First-principles data

the study of doping limits (r2SCAN, against HSE06's band edges) gives monoclinic TaLa$_2$LiO$_6$ (P2$_1$/c, monoclinic) an E$_{CBM}$ − E$_{pin}$ for n-type doping of 0.82 eV and a p-type doping limit relative to the valence band maximum of 1.83 eV. the study of doping limits (r2SCAN, against HSE06's band edges) predicts that La3CuGeSe7 (P63) has an E$_{CBM}$ − E$_{pin}$ for n-type doping of 0.48 eV, a p-type doping limit relative to the valence band maximum of -0.06 eV and a max(n-type doping limit below CBM, p-type doping limit above VBM) of 0.48 eV. the study of doping limits (r2SCAN+rVV10, against HSE06's band edges) predicts that rhombohedral Al$_2$MgSe$_2$S$_2$ (R$\bar{3}$m, rhombohedral) has an E$_{CBM}$ − E$_{pin}$ for n-type doping of 0.46 eV, a p-type doping limit relative to the valence band maximum of 1.24 eV and a minimum of the electron and hole doping limits of 0.46 eV. the study of doping limits (r2SCAN, against HSE06's band edges) predicts that triclinic In$_3$CuSe$_5$ (P1, triclinic) has an E$_{CBM}$ − E$_{pin}$ for n-type doping of -0.23 eV and a p-type doping limit relative to the valence band maximum of 0.35 eV. the study of doping limits (r2SCAN, against HSE06's band edges) predicts that Al4CO4 (Cmc21) has an E$_{CBM}$ − E$_{pin}$ for n-type doping of -0.44 eV and a p-type doping limit relative to the valence band maximum of 1.38 eV. the study of doping limits (r2SCAN, against HSE06's band edges) gives CuHg2InS4 (Pmn21) an E$_{CBM}$ − E$_{pin}$ for n-type doping of -0.23 eV, a p-type doping limit relative to the valence band maximum of 0.44 eV and a max(n-type doping limit below CBM, p-type doping limit above VBM) of 0.44 eV. the study of doping limits (r2SCAN, against HSE06's band edges) gives rosiaite (lead metaantimonate) an E$_{CBM}$ − E$_{pin}$ for n-type doping of -0.29 eV and a p-type doping limit relative to the valence band maximum of 0.10 eV. the study of doping limits (r2SCAN, against HSE06's band edges) predicts that columbite-type zinc metavanadate has an E$_{CBM}$ − E$_{pin}$ for n-type doping of 0.49 eV and a p-type doping limit relative to the valence band maximum of 1.92 eV. the study of doping limits (r2SCAN+rVV10, against HSE06's band edges) gives Nd2PdTe3 (Pnma) an E$_{CBM}$ − E$_{pin}$ for n-type doping of -0.41 eV, a p-type doping limit relative to the valence band maximum of -0.84 eV and a minimum of the electron and hole doping limits of -0.84 eV. the study of doping limits (r2SCAN, against HSE06's band edges) predicts that AgCuZnSnSe4 (I-4) has an E$_{CBM}$ − E$_{pin}$ for n-type doping of 0.01 eV and a p-type doping limit relative to the valence band maximum of 0.27 eV. the study of doping limits (r2SCAN, against HSE06's band edges) predicts that tetragonal Ga$_4$SiSb$_2$Te (I$\bar{4}$2m, tetragonal) has an E$_{CBM}$ − E$_{pin}$ for n-type doping of 0.61 eV and a p-type doping limit relative to the valence band maximum of 0.18 eV. the study of doping limits (r2SCAN+rVV10, against HSE06's band edges) gives tetragonal ordered Cd$_{0.2}$Zn$_{0.8}$Se (I$\bar{4}$m2, tetragonal) an E$_{CBM}$ − E$_{pin}$ for n-type doping of -0.10 eV, a p-type doping limit relative to the valence band maximum of -0.41 eV and a minimum of the electron and hole doping limits of -0.41 eV. the study of doping limits (r2SCAN, against HSE06's band edges) gives Ag2HgSiSe4 (I-42m) an E$_{CBM}$ − E$_{pin}$ for n-type doping of 0.06 eV, a p-type doping limit relative to the valence band maximum of 0.28 eV and a minimum of the electron and hole doping limits of 0.06 eV. the study of doping limits (r2SCAN, against HSE06's band edges) predicts that wurtzite GaN (P63mc) has an E$_{CBM}$ − E$_{pin}$ for n-type doping of -1.21 eV, a p-type doping limit relative to the valence band maximum of 0.14 eV and a minimum of the electron and hole doping limits of -1.21 eV. the study of doping limits (r2SCAN, against HSE06's band edges) gives monoclinic ZnCu$_2$SiSeS$_3$ (Cm, monoclinic) an E$_{CBM}$ − E$_{pin}$ for n-type doping of 1.45 eV, a p-type doping limit relative to the valence band maximum of 0.18 eV and a max(n-type doping limit below CBM, p-type doping limit above VBM) of 1.45 eV. the study of doping limits (r2SCAN, against HSE06's band edges) predicts that orthorhombic CdMg$_2$S$_3$ (Fdd2, orthorhombic) has an E$_{CBM}$ − E$_{pin}$ for n-type doping of -0.23 eV, a p-type doping limit relative to the valence band maximum of 0.40 eV and a max(n-type doping limit below CBM, p-type doping limit above VBM) of 0.40 eV. the study of doping limits (r2SCAN, against HSE06's band edges) gives monoclinic CeRb$_2$O$_3$ (C2/m, monoclinic) an E$_{CBM}$ − E$_{pin}$ for n-type doping of 0.17 eV. the study of doping limits (r2SCAN, against HSE06's band edges) predicts that tetragonal ordered Cd$_{0.5}$Zn$_{0.5}$Te (I$\bar{4}$2d, tetragonal) has an E$_{CBM}$ − E$_{pin}$ for n-type doping of -0.07 eV, a p-type doping limit relative to the valence band maximum of -0.41 eV and a minimum of the electron and hole doping limits of -0.41 eV. the study of doping limits (r2SCAN, against HSE06's band edges) gives tetragonal ordered Sr$_{0.8}$Ca$_{0.2}$O (I4/m, tetragonal) an E$_{CBM}$ − E$_{pin}$ for n-type doping of -0.06 eV and a p-type doping limit relative to the valence band maximum of 0.26 eV. the study of doping limits (r2SCAN+rVV10, against HSE06's band edges) gives tetragonal ordered GaSb$_{0.5}$P$_{0.5}$ (I$\bar{4}$2d, tetragonal) an E$_{CBM}$ − E$_{pin}$ for n-type doping of 0.12 eV. the study of doping limits (r2SCAN, against HSE06's band edges) predicts that Cd2Sn2Sb3P (C2) has an E$_{CBM}$ − E$_{pin}$ for n-type doping of -0.49 eV, a p-type doping limit relative to the valence band maximum of -0.15 eV and a minimum of the electron and hole doping limits of -0.49 eV. the study of doping limits (r2SCAN, against HSE06's band edges) gives β-NaFeO2-type lithium indium disulfide an E$_{CBM}$ − E$_{pin}$ for n-type doping of -0.04 eV. the study of doping limits (r2SCAN+rVV10, against HSE06's band edges) gives stannite Cu2ZnGeS4 (I-42m) an E$_{CBM}$ − E$_{pin}$ for n-type doping of 0.83 eV and a p-type doping limit relative to the valence band maximum of 0.18 eV. the study of doping limits (r2SCAN, against HSE06's band edges) gives tetragonal SnZnAg$_2$Te$_4$ (I$\bar{4}$, tetragonal) an E$_{CBM}$ − E$_{pin}$ for n-type doping of 0.145 eV and a p-type doping limit relative to the valence band maximum of -0.10 eV. the study of doping limits (r2SCAN+rVV10, against HSE06's band edges) gives SrGeSe2 (Pmc21) an E$_{CBM}$ − E$_{pin}$ for n-type doping of -0.16 eV, a p-type doping limit relative to the valence band maximum of -0.10 eV and a minimum of the electron and hole doping limits of -0.16 eV. the study of doping limits (r2SCAN+rVV10, against HSE06's band edges) predicts that stannite Cu2CdSiTe4 (I-42m) has an E$_{CBM}$ − E$_{pin}$ for n-type doping of 0.77 eV, a p-type doping limit relative to the valence band maximum of -0.09 eV and a minimum of the electron and hole doping limits of -0.09 eV. the study of doping limits (r2SCAN+rVV10, against HSE06's band edges) predicts that orthorhombic InS$_2$H (Pmn2$_1$, orthorhombic) has an E$_{CBM}$ − E$_{pin}$ for n-type doping of 0.04 eV. the study of doping limits (r2SCAN, against HSE06's band edges) predicts that monoclinic MgNa$_2$SiO$_4$ (Pc, monoclinic) has an E$_{CBM}$ − E$_{pin}$ for n-type doping of 0.02 eV and a p-type doping limit relative to the valence band maximum of 1.42 eV. the study of doping limits (r2SCAN+rVV10, against HSE06's band edges) predicts that BiGeTe3 (P-31m) has an E$_{CBM}$ − E$_{pin}$ for n-type doping of 0.094 eV and a p-type doping limit relative to the valence band maximum of -0.34 eV. the study of doping limits (r2SCAN, against HSE06's band edges) predicts that Mg2SnGeN4 (Pmn21) has an E$_{CBM}$ − E$_{pin}$ for n-type doping of -0.08 eV and a p-type doping limit relative to the valence band maximum of 1.14 eV. the study of doping limits (r2SCAN, against HSE06's band edges) gives orthorhombic SrSi$_6$N$_8$ (Imm2, orthorhombic) an E$_{CBM}$ − E$_{pin}$ for n-type doping of 0.13 eV and a p-type doping limit relative to the valence band maximum of 0.99 eV. the study of doping limits (r2SCAN, against HSE06's band edges) predicts that defect chalcopyrite CdGa2Se4 (I-4) has an E$_{CBM}$ − E$_{pin}$ for n-type doping of 0.131 eV and a p-type doping limit relative to the valence band maximum of 0.64 eV.